DFT results

Task: estimate the ωB97M-V/SMD//B3LYP-D4 result for acid hydrolysis of the Sc–N bond in the ScN cluster model Sc(OH)$_{2}$(H$_{2}$O)-NHSc(OH)$_{2}$(H$_{2}$O) by aqueous H$_{3}$O⁺ (1 M etchant, +3 explicit H2O, hydrolytic cleavage) (remark: this method missed its lab check; includes the metal's uptake of water; the metal may hold too few waters; forms with a further bridge, which can be much lower, were left out).
Answer: Gibbs energy of the reactant complex relative to the separated reactants (25 °C) -108.7 kJ/mol, Gibbs energy of the transition state relative to the separated reactants (Sc-N breaks and H transfer, 25 °C) -48.8 kJ/mol and Gibbs energy of the product complex relative to the separated reactants (25 °C) -143.2 kJ/mol

Task: estimate the PBE0-D3(BJ)/SMD//B3LYP-D4 result for Ge–H bond oxidation in Ge(GeH$_{3}$)(OH)$_{2}$-H (Ge cluster model) by aqueous HO$_{2}$⁻ (3 additional explicit water molecules, 1 M etchant, stepwise oxidation) (remark: this method missed its lab check).
Answer: Gibbs energy of the reactant complex relative to the separated reactants (25 °C) 5.1 kJ/mol, Gibbs energy of the first transition state relative to the separated reactants (Ge-O forms and H transfer, 25 °C) 27.5 kJ/mol, Gibbs energy of the intermediate relative to the separated reactants (adduct, 25 °C) 20.7 kJ/mol, Gibbs energy of the second transition state relative to the separated reactants (H-O forms, Ge-H breaks and O-O breaks, 25 °C) 91.4 kJ/mol and Gibbs energy of the product complex relative to the separated reactants (25 °C) -370.9 kJ/mol

Q: What does ωB97M-V/C-PCM//B3LYP-D4 give for neutral Si–Ge bond hydrolysis in Si(GeH$_{3}$)$_{2}$F–GeH$_{3}$ (SiGe cluster model) in water (3 additional explicit water molecules, pure water, associative mechanism) (remark: this method missed its lab check)?
A: The Gibbs energy of the reactant complex relative to the separated reactants (25 °C) is 22.2 kJ/mol, the Gibbs energy of the first transition state relative to the separated reactants (Si-O forms and 2 H transfers, 25 °C) is 76.8 kJ/mol, the Gibbs energy of the first intermediate relative to the separated reactants (adduct, 25 °C) is 77.0 kJ/mol, the Gibbs energy of the second transition state relative to the separated reactants (Si-Ge breaks, 25 °C) is 94.2 kJ/mol, the Gibbs energy of the second intermediate relative to the separated reactants (with the bond broken and a new group on the center, 25 °C) is 78.3 kJ/mol and the Gibbs energy of the third transition state relative to the separated reactants (2 H transfers, 25 °C) is 77.4 kJ/mol.

Task: estimate the PBE0-D3(BJ)/SMD//B3LYP-D4 result for the aqueous cleavage of the Si-O bond of Si(OSiH3)2(CH3)-OSiH3 (a cluster model of a low-k organosilicate) by NH2OH (by its O) (extra explicit waters: 3, etchant: 1 M, mechanism: associative) (remark: this method missed its lab check).
Answer: Gibbs energy of the reactant complex relative to the separated reactants (25 °C) 30.0 kJ/mol, Gibbs energy of the first transition state relative to the separated reactants (Si-O forms, 25 °C) 57.3 kJ/mol, Gibbs energy of the intermediate relative to the separated reactants (adduct, 25 °C) 54.1 kJ/mol, Gibbs energy of the second transition state relative to the separated reactants (Si-O breaks and H transfer, 25 °C) 94.0 kJ/mol and Gibbs energy of the product complex relative to the separated reactants (25 °C) 50.3 kJ/mol